Simulation summary

Within ωB97M-V//ωB97X-D3(BJ), gaseous Mg(SiMe3)2 (name: bis(trimethylsilyl)magnesium) is found to have a Mg 3s component of the MO hosting the attached electron after geometry relaxation of the anion of 37 %, a Si 3p component of the MO hosting the attached electron after geometry relaxation of the anion of 16 %, a Si 3s component of the MO hosting the attached electron after geometry relaxation of the anion of 8 %, a fraction of the relaxed anion's excess-electron orbital outside the occupied free-atom shells of 33 % and an RMS radius of the excess-electron orbital in the relaxed anion of 2.7 Å.